Task: estimate the r²SCAN+D3(BJ) result for AlSBr (P3m1).
Answer: cell volume per atom 24.7 Å³/atom

Task: estimate the DFT (PBEsol) result for MgSr2PdO5 (Immm).
Answer: cell volume per atom 13.9 Å³/atom

Q: What does DFT (PBEsol) give for Be2Ge2PSbAs2 (P1) (P1 order with 67% unlike pairs) (remark: doubtful: it relaxed to a cell whose proportions differ from the given one's by over 8%)?
A: The cell volume per atom is 20.2 Å³/atom.

Q: What does DD-RSH-CAM give for Cs3Rb2AuSbAs (R3m)?
A: The calculated lowest direct bandgap is 1.930 eV.